First-principles data

[DFT (r2SCAN)] (La, Ta)-codoped t-HfO₂ (P42/nmc) with dopants on 12.5% and 12.5% of cation sites, respectively, stress-free, one quasi-random Hf24La4Ta4O64 cell (remark: the same calculation in r2SCAN+rVV10 missed its lab check; the tetragonal cell is distorted, and is tetragonal only on average): direction-averaged clamped-strain static permittivity = 40.9, ε_min^S (static, smallest principal value) = 21.8, intermediate principal static dielectric constant at constant strain = 41.0, maximum principal value of the clamped static dielectric tensor (constant strain) = 60.0
[PBEsol ΔSCF on r2SCAN+rVV10 geometries] α-cristobalite SiO2(101) with 4.9 single silanols per nm², Cl atom (in AlClHO; bonded to Al) of the adsorbed product of the step O-AlCl2* + H2O → O-AlCl(OH)* + HCl (earlier: AlCl3 monomer binds at O-H and loses Cl as HCl), coverage 0.61 per nm² (remark: its lab check passed, but had no case like this; the product may have lower forms): BE(Cl 2p3/2) relative to E_vac of the surface prior to adsorption (single-line experimental calibration) = 205.15 eV
[CCSD(T)//PBE0-D3(BJ)] gas-phase reaction Si(NMe2)3 → Si(NMe2)2 + NMe2 (remark: not checked against measurements): bond dissociation enthalpy, ΔH_298 = 192.0 kJ/mol
[HSE06 on r2SCAN geometries] non-crystalline In-Zn oxide of metal composition In:Zn = 1:5, O atom (neighbours Zn at 1.93 Å (which has 4 O), Zn at 2.01 Å (4 O), Zn at 2.10 Å (4 O), In at 2.19 Å (4 O); 3.07 Å from the defect) at an O vacancy (charge +1; the missing O was bonded to 3 In; nearest metals In at 1.9 Å, In at 2.2 Å, In at 2.9 Å, Zn at 3.1 Å and Zn at 3.2 Å) (remark: a learned potential made the glass; it may ionize in a larger cell; this form is never the stable one in HSE06): site-projected s spin magnetisation (PAW sphere) = 0.011 electrons, p contribution to the atom's net spin in its projector augmented-wave (PAW) sphere = 0.084 electrons
[DFT (r2SCAN)] additional Cu atom in porous low-k organosilicate (SiCOH) containing two CH3 groups for every three Si, charge +1, mean over cells' lowest sites (remark: the glass is a bond-switching model): net Bader charge of Cu = 0.71 e, total magnetic moment = 0 μ_B
[B2GP-PLYP-D3(BJ)//ωB97X-D3(BJ)] gas-phase dissociation isoprene → CH3C(CH2)CCH2 + H, parent molecule: 2-methyl-1,3-butadiene (remark: not checked against measurements): bond dissociation energy (BDE) at 0 K = 4.25 eV
[RPBE] diffusion of Pt along the Σ9 (221)[11̄0] symmetric tilt grain boundary of fcc Cu (remark: the same calculation in r2SCAN missed its lab check; may depend on the cell's width): activation energy difference relative to bulk diffusion, along the easiest direction = -1.12 eV, effective boundary activation energy with segregation, Qgb + E_seg, minus the bulk activation energy (lowest-Q direction) = -1.18 eV
[ωB97M-V//ωB97X-D3(BJ)] electron-impact ion-pair formation from gas-phase WSCl₃ giving WCl₃⁺ and S⁻ (remark: not checked against measurements; a ground state's spin is unsure): thermochemical onset at 0 K = 10.94 eV
[B2GP-PLYP-D3(BJ)//ωB97X-D3(BJ)] fragmentation of an isolated ZrCl₄(OH₂) molecule into ZrCl₄⁻ and H₂O upon electron attachment (remark: not checked against measurements): thermochemical onset at 0 K = -0.90 eV
[r2SCAN+rVV10] one Y atom on free-standing graphene with a 21.8° tilt boundary of pentagons and heptagons (remark: not checked against measurements): through-plane migration barrier across the sheet from the landing site = 6.72 eV
[ωB97M-V//r2SCAN+rVV10] clean GaN(101̄0) surface with one substitutional indium atom at the nearest like top-layer site not directly bonded to the reacting site, reaction NH3(g) → NH2* + H* (dissociative adsorption; NH2 goes to the Ga atom and H to the N atom) at two bonded surface atoms (bare Ga and bare N), 1.32 nm² cell (remark: not checked against measurements): reaction energy relative to the separated reactants = -2.68 eV
[LAK on r2SCAN geometries] non-crystalline Ga-Zn oxide of metal composition Ga:Zn = 1:5, Zn atom (neighbours O at 1.93, 2.06 and 2.10 Å; nearest metal Zn at 2.90 Å; 1.84 Å from the defect) with the most spin in its sphere at an O vacancy (charge +1; the missing O was bonded to 4 Zn; nearest metals Zn at 1.8 Å, Zn at 2.3 Å, Zn at 2.5 Å, Zn at 2.7 Å and Zn at 3.1 Å) (remark: not checked against measurements; a learned potential made the glass; it may ionize in a larger cell; the isotropic part lacks core polarization; this form is never the stable one in HSE06): isotropic HFCC of ⁶⁷Zn = 556 MHz, ⁶⁷Zn hyperfine tensor eigenvalue closest to zero = 546 MHz, principal value of A(⁶⁷Zn) with the second-largest magnitude = 547 MHz, ⁶⁷Zn hyperfine principal value (largest in magnitude) = 576 MHz
[transition-state theory on optB88-vdW//r2SCAN+rVV10] amorphous Al₂O₃ with a surface F density of 7.2 nm⁻², reaction Ru(tmm)(CO)3 → Ru(tmm)(CO)2* + CO (Ru(tmm)(CO)3 = tricarbonyl(trimethylenemethane)ruthenium), 1.11 nm² cell, gas at 10 Pa (remark: r2SCAN+rVV10 missed its lab check on sticking probabilities; one patch of a glass that a learned potential made; the slab has a lower form): base-10 logarithm of the per-site net rate in s⁻¹ at 150 °C, assuming no competing reactions = -6.3, base-10 logarithm of the per-site net rate in s⁻¹ at 250 °C, assuming no competing reactions = -5.2, base-10 logarithm of the per-site net rate in s⁻¹ at 350 °C, assuming no competing reactions = -4.4, base-10 logarithm of the per-site net rate in s⁻¹ at 450 °C, assuming no competing reactions = -3.9
[PBE0-D3(BJ)] gaseous GeHBr3: electric dipole moment = 1.13 D, highest occupied molecular orbital (HOMO) energy = -8.57 eV, computed H-L gap = 6.31 eV, zero-point vibrational correction = 28.6 kJ/mol, entropy at 298 K and standard pressure = 361 J/(mol K), harmonic frequency of the mode with the highest IR intensity = 681 1/cm
[r2SCAN+rVV10] polar orthorhombic (Pca21) HfO2 with Ce on 18.8% of the cation sites, stress-free, one quasi-random Hf26Ce6O64 cell: average Bader charge of Ce = 2.41 e, average Bader charge of Hf = 2.73 e, average Bader charge of O = -1.33 e
[binary-encounter-Bethe (BEB) theory on Hartree-Fock orbitals with an ωB97M-V threshold] gaseous SnH(vinyl), name: hydrido(vinyl)tin (remark: not checked against measurements): Maxwellian electron-impact ionization rate coefficient at Te = 2 eV = 7.1e-16 m³/s, Maxwellian electron-impact ionization rate coefficient at Te = 3 eV = 4.3e-15 m³/s, Maxwellian electron-impact ionization rate coefficient at Te = 5 eV = 2.1e-14 m³/s, Maxwellian electron-impact ionization rate coefficient at Te = 10 eV = 8.9e-14 m³/s
[r2SCAN-D4//ωB97X-D3(BJ)] electron-impact ion-pair formation from gas-phase CF₂ giving CF⁺ and F⁻ (remark: not checked against measurements): thermochemical onset at 0 K = 11.44 eV
[transition-state theory on PBEsol with r2SCAN+rVV10's prefactor] single Rh adatom on clean InP(110) (remark: the same calculation in r2SCAN+rVV10 missed its lab check on barriers; it lies within the top layers, so is no ordinary adatom): rate constant k_hop(25 °C) per path, easiest direction = 480 s⁻¹, rate constant k_hop(100 °C) per path, easiest direction = 42000 s⁻¹, rate constant k_hop(250 °C) per path, easiest direction = 6.9e+06 s⁻¹, rate constant k_hop(400 °C) per path, easiest direction = 1.2e+08 s⁻¹
[BEEF-vdW on rev-vdW-DF2 geometries] bare (111)-oriented iridium surface, ordered monolayer of the thiol C8H18S (R-SH → RS* + ½ H2, R = octyl), 4.49 molecules per nm², 2 per cell (remark: this kind of calculation missed its lab check; such changes were mostly too negative): ΔΦ = -1.95 eV
[LAK on r2SCAN geometries] amorphous In-Ga-Zn oxide (In:Ga:Zn = 5:1:6), Zn atom (bonded to 4 O; 3.13 Å from the defect) at an O vacancy (charge +2; the missing O was bonded to 3 In and 1 Zn; nearest metals In at 2.4 Å, In at 2.5 Å, Zn at 2.7 Å, In at 2.9 Å and Zn at 3.1 Å) (remark: such values missed their lab check; a learned potential made the glass): ⁶⁷Zn NQCC (C_Q) = 16.2 MHz
[ωB97M-V//ωB97X-D3(BJ)] gas-phase dissociation RhCp(py)⁺ (rearranged) → RhCp + pyridine⁺, py: pyridine (remark: not checked against measurements): dissociation energy at 0 K = 4.78 eV
[ωB97X-D3(BJ)] gaseous SnHMe⁻, doublet, anion of: hydrido(methyl)tin: Sn(center)–H(ligand) distance = 1.804 Å, Sn–C distance = 2.244 Å, C-Sn-H bond angle = 93 deg
[HISS] N-containing SiO₂ on Si(001), Si dangling bond (backed by three Si, a model of the Pb1 centre) with added F near the interface, 0.6 Å into the Si from interface 2 (remark: one site in one model; shallow levels aren't counted; a lower structure may be missing): stable defect charge state q from VBM to CBM of Si = 0.00 e
[r2SCAN+rVV10] amorphous HfO2 with 6.7 OH per nm², surface Hf atom (bonded to 6 O, and to N of the adsorbate; 3.0 Å below the adsorbate-free surface's top heavy atom) beside intact adsorbed aniline, coverage 0.84 per nm² (remark: one small patch, and a learned potential made the glass): shortest Hf-O bond distance = 2.05 Å, maximum bond distance r_max(Hf–O) = 2.29 Å, substrate–adsorbate bond distance d(Hf–N) = 2.46 Å
[scalar-relativistic r2SCAN] isolated neutral N–Co atom pair, lowest electronic state found, the interaction energy over the bare nuclei's repulsion (remark: not checked against measurements; r2SCAN's free Co atom has a configuration that isn't the lowest in CCSD(T)): screening function Φ(R = 0.6 Å) = 0.0428, screening function Φ(R = 0.7 Å) = 0.0260, screening function Φ(R = 0.8 Å) = 0.0160, screening function Φ(R = 0.9 Å) = 0.00981, screening function Φ(R = 1 Å) = 0.00567, screening function Φ(R = 1.1 Å) = 0.00281
[r2SCAN ΔSCF] a-In–Ga–Zn–O with cation ratio In:Ga:Zn = 1:3:2, O atom (neighbours Ga at 1.75 Å (which has 3 O), Ga at 1.86 Å (4 O); 2.83 Å from the defect) at an O vacancy holding one H (charge +1; as H on metal; the missing O was bonded to 2 Ga and 1 Zn; nearest metals Ga at 1.9 Å, Zn at 1.9 Å, Ga at 2.4 Å, Ga at 3.7 Å and Zn at 3.9 Å) (remark: not checked against measurements; a learned potential made the glass; without the cell's charged background, about 0.2 eV higher per unit of positive charge): O 1s XPS binding energy shift vs. the mean over O atoms in the defect-free film = 0.22 eV
[DFT (r2SCAN)] Li₂PtIn (F4̄3m) (remark: not checked against measurements): open-sheet share of the Fermi surface area = 80 %, contribution of closed hole sheets to the total Fermi surface area = 20 %
[HSE06 on r2SCAN+rVV10 geometries] antipolar orthorhombic (Pbca) ZrO2 with Gd on 6.25% of the cation sites, Ti on 3.12% of the cation sites and compensating vacancies on 1.56% of the O sites, stress-free, one quasi-random Zr29Gd2TiO63 cell (remark: not checked against measurements; 4f levels left out): computed energy band gap (counting any defect levels) = 4.87 eV
[r2SCAN ΔSCF on r2SCAN+rVV10 geometries] gaseous butanal, O atom (bonded to C), isolated molecule: O 1s CEBE (vs. vacuum, calibrated to one measured line) = 538.20 eV, EB(O 1s) − EB(O 1s of O bonded to 2 H in gas-phase H₂O) = -1.70 eV, initial-state term of ΔEB(O 1s) relative to O attached to 2 H in H₂O gas = -0.13 eV, final-state relaxation contribution to the O 1s chemical shift from oxygen bonded to 2 hydrogen atoms in the free H₂O molecule = -1.57 eV
[RPBE] tungsten disilicide (I4/mmm), C11b structure, in shear on (001) along [110], other stresses relaxed: τ_true(γ = 1.4%) = 2.75 GPa, τ_true(γ = 3.5%) = 6.83 GPa, τ_true(γ = 7%) = 13.2 GPa, τ_true(γ = 10.5%) = 19.0 GPa, τ_true(γ = 14%) = 24.3 GPa, τ_true(γ = 17.5%) = 28.6 GPa
[DFT (PBEsol)] polar o-HfO₂ with 6.25% of the cations replaced by Al and 1.56% of the O sites left vacant as compensation, (001) film at -1% biaxial strain, one quasi-random Hf30Al2O63 cell, uniform polarization reversal through the tetragonal structure (remark: not checked against measurements; the tetragonal structure is distorted): ΔEsw (switching barrier) = 65.0 meV per formula unit, end-point energy difference of the switching path (final minus initial) at fixed dopant arrangement = 37.0 meV per formula unit, half the switched polarization along c = 49.7 μC cm⁻²
[ωB97X-D3(BJ)] gas-phase TS for WCl₅ + Si(OOH)(OSiH₃)₃ → W(OOSi(OSiH₃)₃)Cl₄ + HCl, doublet path; second reactant: a molecular model of a hydroperoxide; surface modeled: silica: length of the developing hydrogen–chlorine bond = 1.44 Å, MBO(H···Cl) for the bond being formed = 0.65